| compound | case | functional | remark | result |
|---|---|---|---|---|
| the reaction RhH(CO)4* → Rh(CO)4* + H* on Rh(111) precovered with 7.9 O per nm² | 1.01 nm² cell | harmonic transition-state theory on rev-vdW-DF2 | this method missed its lab check on clean surfaces' barriers; a ligand is bound by another atom than usual; the layer rearranges into a higher form than its reference, and a lower one may exist; an adsorbed state may be short-lived; it may split as it lands; the search may have missed a lower arrangement of the layer; the saddle is mainly another motion than the bond's breaking; may be too fast, as any rise to the separated fragments isn't counted | log10 of the rate constant of the forward reaction in s⁻¹ at 200 °C 12.8; log10 of the rate constant of the forward reaction in s⁻¹ at 300 °C 13.1; log10 of the rate constant of the forward reaction in s⁻¹ at 400 °C 13.1 |
| the reaction Ir(CH2CHCH2)(CO)3* + O* → Ir(CH2CHCH)(CO)3* + OH* on Ir(211) precovered with 7.7 O per nm² | 1.82 nm² cell | harmonic transition-state theory on optB88-vdW//rev-vdW-DF2 | the same calculation in rev-vdW-DF2 missed its lab check on clean surfaces' barriers; an adsorbed state may be short-lived; it may split as it lands; only an estimate, as no saddle converged; may be too fast, as any rise to the separated fragments isn't counted | log10 of the forward rate constant in s⁻¹ at 200 °C, per site at unit coverages 2.2; log10 of the forward rate constant in s⁻¹ at 300 °C, per site at unit coverages 4.1; log10 of the forward rate constant in s⁻¹ at 400 °C, per site at unit coverages 5.4 |
| the reaction Ru(EtCp)(dmpd)* → Ru(EtCp)* + dmpd* on Ru(10-15) precovered with 1.2 dmpd per nm² | 1.69 nm² cell, dmpd: 2,4-dimethylpentadienyl | harmonic transition-state theory on r2SCAN+rVV10//rev-vdW-DF2 | the same calculation in rev-vdW-DF2 missed its lab check on clean surfaces' barriers; may be too fast, as any rise to the separated fragments isn't counted | log10 of the rate constant of the forward reaction in s⁻¹ at 200 °C 11.2; log10 of the rate constant of the forward reaction in s⁻¹ at 300 °C 11.6; log10 of the rate constant of the forward reaction in s⁻¹ at 400 °C 11.8; log10 of the reactive sticking coefficient at 300 °C, neglecting site blocking by the layer 0.0 |
| HCO(a) → CH(a) + O(a) on the Mo(110) surface with a preadsorbed oxygen density of 10.7 atoms/nm² | A = 1.12 nm² | harmonic transition-state theory on optB88-vdW//rev-vdW-DF2 | the same calculation in rev-vdW-DF2 missed its lab check on clean surfaces' barriers; the layer has a lower arrangement that the search missed | log10 of the rate constant of the forward reaction in s⁻¹ at 200 °C 6.9; log10 of the rate constant of the forward reaction in s⁻¹ at 300 °C 7.9; log10 of the rate constant of the forward reaction in s⁻¹ at 400 °C 8.7; log10 of the reverse rate constant in s⁻¹ at 300 °C, per site at unit coverages -3.8 |